First-principles data

Crystal; Symmetry; System; experiment; Theory; Remark; Result
YAuCuIn; F-43m; -; -; HSE06 hybrid DFT; -; "electronic DOS in a window of about ±0.2 eV centered on the Fermi energy 0.288 states/eV per atom; average Fermi velocity 8.314 10⁵ m/s"
Ba2 Bi1 N1 Sr1; P2/m; S_{Bi} center, on 1 of 6 sublattice sites; -; DFT (PBEsol); -; "lattice constant a 5.142 Å; length of lattice vector b 5.624 Å; c lattice constant 5.332 Å; relative variation of the volume per atom -0.965 %"
Y5NiPb3; P63/mcm; neutral Ni vacancy, 36-atom cell, from the pure elements; -; r2SCAN+rVV10; -; E_f 0.1 eV
As1 Sn3 Te2; I4/mmm; -; -; r2SCAN meta-GGA; -; atomic volume 29 A^3/atom
Cd1 Hg1 Mg1 Pb1 Se4; I-4; -; -; DFT (PBEsol); -; K_0 45 GPa
Ca1 In1 Mg1(001) surface; P4/nmm; 16.4 Å thick film; -; rVV10; -; work function φ 3.2 eV
defect antifluorite Li₆CoO₄; -; Zn_{Li} center (site 2 of 2), on 1 of 24 sublattice sites; -; DFT (PBEsol); -; net spin magnetic moment per cell 11 Bohr magnetons
Ba1 Ni1 Si1(001) surface; Cmce; 7.5 Å thick film; -; HSE06 hybrid DFT; doubtful: this k-mesh is coarse for a metal; work function φ 3.9 eV
Ir1 La1 Zn1; -; (11-20) thin film, roughly 11 angstroms thick; -; DFT (PBEsol); -; work function φ 3.5 eV
rhombohedral antimony tritelluride; R-3m; Be_{Sb} center, on 1 of 14 sublattice sites; undoped Sb2Te3 (rhombohedral, R-3m): band gap = 0.3 eV; DFT-LDA; -; "calculated widest band gap in the vicinity of the Fermi level 0.469 eV; calculated energy gap between occupied and unoccupied states 0.000 eV"
RuPt4Cu2Al; P4/mmm; neutral Al-on-Ru antisite, 32-atom cell, from the pure elements; -; r2SCAN meta-GGA; -; E_f -3.2 eV
Cu1 Ir4 P3 Y2; P-4m2; -; -; r2SCAN meta-GGA; -; "lattice constant a 4.042 Å; c lattice constant 9.799 Å"
Ag2 Si1 Te4 Zn1; I-42m; Ge_{Si} center, on 1 of 5 sublattice sites; -; HSE06 hybrid DFT; doubtful: it includes the strain energy of another functional's geometry; ΔE_sub 0.1 eV
BaSr5O6; C2/m; -; -; r2SCAN meta-GGA; -; atomic volume 18 A^3/atom
KRbSn2S3; R-3m; -; -; r2SCAN meta-GGA; -; average electron effective mass 0.26 mₑ
Al1 O6 Sr2 Zr1; I4/mmm; N_{O} center, on 1 of 18 sublattice sites; -; MACE-MPA-0 (machine-learned potential); -; ΔE_sub 4.3 eV